Compound & Space group & Case & Functional & Remark & Calculated bandgap energy [eV] & experiment \\
\hline
tetragonal Cd2Zn3Te5 & I-4m2 & sheared by +2.4% between the [100] and [001] axes & SOGGA & - & 0.93 & Cd0.4Zn0.6Te (alloy, zinc blende, F-43m): optical gap = 1.7 eV (film, direct; thermally evaporated, annealed at 400 C in Ar, UV-VIS-NIR spectroscopy) \\
tetragonal InGaAl2N4 & I-42m & +1.2% (001) biaxial strain & HSE03 & - & 2.88 & - \\
monoclinic Mg6Ti2NbPb3 & C2/m & - & vdW-DF-C09 & - & 0.00 & - \\
monoclinic Mg3Zn3S2Se4 & Cm & in the Cd3Zn3S2Se4 lattice & HSE12s & - & 2.95 & - \\
tetragonal Sr2ZnS2F2 & P-4m2 & - & HSE06 & - & 3.73 & - \\
rhombohedral Y2GeBr2 & R-3m & - & rMGGAC & - & 0.52 & - \\
Pt8B3C & P4/mmm & - & PBEsol+SOC & - & 0.00 & - \\
tetragonal Sr2AuSb & P4/mmm & - & HSE06 & - & 0.00 & - \\
hexagonal Hf3Sn & P63/mmc & - & LDA & - & 0.00 & - \\
RhPdZnIn & Cmm2 & - & HSE06 & - & 0.00 & - \\
orthorhombic AlB3P2Sb2 & Cmm2 & at 6 GPa & HSE06 & doubtful & 0.30 & - \\
hexagonal Au3Ag2In & P-6m2 & - & LDA & - & 0.00 & - \\